Calculated properties

An Au dopant on a Cd site in tetragonal Y2CdGe2 in No. 127 (1 in every 6 substituted) was studied in DFT (r2SCAN) (remark: doubtful: this method may have relaxed the cell to another structure than the given one), where its D(E) averaged from about 0.4 eV below to about 0.4 eV above EF equals 0.304 states/eV per atom.
monoclinic Ga5AlN3P3 in No. 8 was studied in DFT-PBEsol, where its D(E) averaged from about 0.4 eV below to about 0.4 eV above EF equals 0.028 states/eV per atom.
tetragonal HfTiSb in No. 129 was studied in hybrid DFT (HSE06), where its D(E) averaged from about 0.4 eV below to about 0.4 eV above EF equals 0.465 states/eV per atom.
Within vdW-DF2, Fe substituting for Pd in Ti2IrPdCu2Al2 in P-4m2 (1 in 4) is found to have a D(E) averaged from about 0.4 eV below to about 0.4 eV above EF of 0.604 states/eV per atom.